DFT results

r2SCAN+rVV10 predicts that Zn substituting for In in a sheet of GaInSe₂ (substituted fraction x = 1/8) (remark: doubtful) has an EA of 5.30 eV.
HSE06 predicts that a sheet of SnGe3Se4 (P21/m) (1 layer) has a theoretical smallest valence-to-conduction band gap at the same k-point of 1.712 eV.
r2SCAN predicts that a neutral In vacancy in InLi₃ (I4/mmm) (32-atom simulation cell) has a DOS within ~0.4 eV of EF of 0.356 states/eV per atom.
PBE predicts that the Zr₂Si (100) surface (I4/mcm) (9.8 Å thin film) (remark: doubtful: it includes the strain energy of another functional's geometry) has a specific surface energy of 2.44 J/m2.